Simulation summary

HSE06 predicts that an Al–S defect pair (Al_Ge–S_Ge) in α-Ge (at the measured lattice, charge 0, spin 1/2, about C3v symmetry, nucleus: Al with 1 S at 2.41 Å and 3 Ge at 2.46 Å, part of the defect, 3.95 Å from the atom with the most spin) (remark: the cell is far too small for this state; sensitive to the k-mesh; the isotropic part lacks core polarization) has a smallest-magnitude principal component of A(²⁷Al) of -0.41 MHz, a ²⁷Al principal hyperfine constant A_ii (middle in magnitude) of -0.41 MHz and a largest-magnitude principal value of the ²⁷Al hyperfine tensor of 2.84 MHz.
HSE06 gives a F–Hf defect pair (F_O–Hf_Y) in cubic Y2O3 (in its lowest form at each charge) (remark: not checked against measurements) an E(0/−) - E_VBM of 5.41 eV, a ∂(ε(0/-1) − E_VBM)/∂P of 35 meV/GPa and a ∂(E_CBM − ε(0/-1))/∂P of -6 meV/GPa.
optB88-vdW//rev-vdW-DF2 gives Al(CH3)Cl2(ads) → Al(CH3)Cl(ads) + Cl(ads) on RuAl(110) with mixed Al/Ru termination (remark: this method puts whole depositions too far uphill) an energy change of the surface reaction, each species adsorbed on its own of 0.05 eV.
r2SCAN+rVV10//rev-vdW-DF2 gives the reaction O3* → O2* + O* on Ir(111) precovered with 2.9 PF3 per nm² (1.03 nm² cell) (remark: the same calculation in rev-vdW-DF2 missed its lab check on clean surfaces' barriers; no saddle, as the path falls straight to the products) an energy at the proposed path's maximum minus that of the non-interacting adsorbed products of 2.19 eV and an energy of the highest point on the proposed path relative to the gas-phase reactant of -3.11 eV.